Ti3Au4 (I4/mmm) / PET-OMat-S (machine-learned potential) / Voigt–Reuss–Hill shear modulus: 56.25 GPa / polycrystalline Young's modulus (Hill): 149.1 GPa / elastic constant C11: 172.7 GPa / elastic constant C12: 137.3 GPa / elastic constant C13: 107.9 GPa / elastic constant C33: 228.7 GPa
PbMnBr4 (P2/m), sheet, 3 layers / HSE06+D3 / largest atomic spin magnetic moment: 4.581 Bohr magnetons
Ir3Si (I4/mcm, #140), Rh_Ir (13-fold site), 4.17% Rh / DFT-HSE06 / DOS within ~0.4 eV of E_F: 0.383 states/eV per atom
MgV5Ru6 (Immm, #71) / HSE12s / theoretical energy gap: 0.0 eV
Sc6InGaAl4N12 (Cm, #8) / DFT-PBEsol (remark: doubtful: it relaxed to a cell whose proportions differ from the given one's by over 8%) / formation energy per atom: -1.4 eV/atom
LaPdGe2Si (I4mm, #107), (100) slab, 11.1 Å film / HSE12s / theoretical energy gap: 0.0 eV
HfPtSe2Te2, neutral V_Hf in a sheet, 36-atom cell / DFT-PBEsol / work function Φ: 5.1 eV
In2Ga5P4As3 (Cm, #8), neutral V_Ga (site 4 of 5), 28-atom cell, from the pure elements / r²SCAN+D4 / defect formation enthalpy ΔH_f: 4.4 eV
Cd2BiAsO6 (Cmc21), neutral Li interstitial, 40-atom cell, from the pure elements / DFT-HSE06 (remark: doubtful: it includes the strain energy of another functional's geometry) / defect formation enthalpy ΔH_f: -0.1 eV
UMn4P2 (P42/mnm), neutral U vacancy, 28-atom cell, from the pure elements / DFT-PBEsol (remark: doubtful) / defect formation enthalpy ΔH_f: 3.1 eV
Ba2Au3 (Cmcm) / DFT-r2SCAN / DOS within ~0.4 eV of E_F: 0.478 states/eV per atom
HfCoPtIn (R3m, #160), Hg_In, 1 in 8 / DFT-PBEsol / substitution energy E_sub: 0.6 eV
FePd6Al (P4/mmm), Pb substituting for Al, 1 in 4 / DFT-r2SCAN / unit-cell edge length a: 5.499 Å / unit-cell parameter c: 3.902 Å / average distance from the impurity site to the 12 nearest atoms: 2.831 Å / ΔV/V (per-atom volumes): 2.133 %
Sc5BiTe4 (Immm), (010) surface, 8.8 Å film / DFT (LDA) / work function Φ: 3.7 eV
MgCd2STe2 (Cm) / r²SCAN+D3(BJ)-ATM / atomic volume: 31 Å³ per atom
CoPt4Cu5 (P-1), (001) surface, 11.3 Å film / vdW-DF-C09 (remark: doubtful: it includes the strain energy of another functional's geometry) / surface formation energy: 2.5 J m-2